DFT results

compound	space group	case	functional	theoretical band gap [eV]
PdCu<sub>4</sub>Ga	F-43m, cubic	-	rVV10	0.00
Sn<sub>6</sub>Ge<sub>7</sub>Pb<sub>3</sub>	Pm, monoclinic	at 2 GPa	optB88-vdW	0.00
C<sub>26</sub>H<sub>18</sub>Se<sub>2</sub>	P-1, triclinic	at 0.5 GPa	DD-PBE0	3.44
TaRhPtZn	I-4m2, tetragonal	-	OFR2	0.00
PNO<sub>2</sub>F<sub>6</sub>	C2/m, monoclinic	+1% biaxial strain in the (001) plane	r2SCAN meta-GGA	3.94
Li<sub>6</sub>PO<sub>5</sub>I	F-43m, cubic	+3% biaxial strain in the (001) plane, other dimensions held	MS0	5.92
C16H28N2S2Zn	C2	-	r²SCAN+D3(BJ)	2.34
Mg2SnSe4	Fd-3m	+1.6% biaxial strain in the (001) plane	DFT-LDA	0.00
LiFe<sub>2</sub>B<sub>2</sub>	I4/mmm, tetragonal	on the lattice of MgFe2B2	HSE06 hybrid DFT	0.00
MoTaS<sub>2</sub>Se<sub>2</sub>	P-6m2, hexagonal	-1.6% biaxial strain in the (0001) plane	rVV10	0.00
SrVF<sub>6</sub>	R-3m, rhombohedral	spins alternating (10-11) planes	HSE06 hybrid DFT	3.37
VTaS<sub>4</sub>	P-1, triclinic	-	HSE06 hybrid DFT	0.00
MnCo<sub>5</sub>Ga<sub>4</sub>	P4/mmm, tetragonal	-	PBEsol+DMFT	0.00
Fe3Co2Al3	R3m	at 3 GPa	DFT (PBEsol)	0.00
CuAlO<sub>2</sub>	C2, monoclinic	-	HSE06 hybrid DFT	1.81
BaCa<sub>2</sub>GaO<sub>4</sub>F	I4/mcm, tetragonal	on the lattice of BaSr2GaO4F	DD-PBE0	6.00